DFT results

r2SCAN run on reidite (zirconium orthosilicate) [I4_1/a] finished: calculated band gap = 4.7 eV [experiment: ZrSiO4 (body-centred tetragonal, I41/amd): band gap 6.5 eV (approximate)]
WC run on Ca2Ga4SnGe [Cmmm] finished: calculated band gap = 0.0 eV
r2SCAN run on Ta2MoWN2 [P4mm], 1 + 1 superlattice finished: calculated band gap = 0.0 eV
HSE12s run on Te2Se, freestanding sheet, two monolayers in the same orientation, tellurium above tellurium (remark: doubtful: a label or description may not fit the structure that was computed) finished: calculated band gap = 0.7 eV
HSE06 run on VWB4 [Pmma], superlattice with a 2 + 2 repeat finished: calculated band gap = 0.0 eV
LDA run on CdY3Al2 [P4/mmm] finished: calculated band gap = 0.0 eV
LDA run on TaTi [Pm-3m], superlattice with a 1 + 1 repeat finished: calculated band gap = 0.0 eV
LDA run on Zr2Ta2FeCo [P42_12], superlattice with a 1 + 1 repeat finished: calculated band gap = 0.0 eV
LDA run on IrCo4Ni [C2] finished: calculated band gap = 0.0 eV
WC run on Ti4In [Immm] finished: calculated band gap = 0.0 eV
HSE06+D3(BJ) run on TaNbS [P21/m], 2 + 2 superlattice finished: calculated band gap = 0.0 eV
vdW-DF-C09 run on Ni2Al [I4/mcm] finished: calculated band gap = 0.0 eV